Simulation summary

ilmenite CdO3Sn
functional: DFT-PBE
remark: doubtful: it includes the strain energy of another functional's geometry
E_form: -1.31 eV atom⁻¹

Sr3HfPb2O9 (Cmmm)
functional: DFT (r2SCAN)
E_form: -2.47 eV atom⁻¹

Zn6S4SeTe (P3m1)
functional: DFT-PBEsol
E_form: -0.69 eV atom⁻¹

tetragonal O5TiW (I4mm)
functional: DFT-PBE
remark: doubtful: it includes the strain energy of another functional's geometry
E_form: -2.39 eV atom⁻¹

cinnabar-type HgTe
functional: DFT-PBE
E_form: -0.11 eV atom⁻¹
experiment: HgTe (F-43m): formation enthalpy -7.6 kcal/mol, or -0.165 eV/atom (298 K)

cubic NNb (Fm-3m)
functional: MACE-MPA-0 (machine-learned potential)
E_form: -0.93 eV atom⁻¹
experiment: NNb (phase not stated): formation enthalpy -56.2 kcal/mol, or -1.22 eV/atom (298 K)

Na2AuNbO4 (P-6m2)
functional: MACE-MPA-0 (machine-learned potential)
E_form: -1.57 eV atom⁻¹

monoclinic C2Fe3Ni3 (C2)
functional: DFT-PBEsol
E_form: 0.05 eV atom⁻¹

CdCr2S4 thiospinel, ferromagnetic
functional: vdW-DF-cx
E_form: -0.92 eV atom⁻¹

rhombohedral Co4GeSi3 (R3)
functional: DFT (LDA)
remark: doubtful: it includes the strain energy of another functional's geometry
E_form: -0.63 eV atom⁻¹

MgZn3Se4 (Pm-3m)
functional: DFT-PBEsol
E_form: -0.61 eV atom⁻¹

Sn2VO4 (P42/mbc)
functional: PBE+U
E_form: -2.01 eV atom⁻¹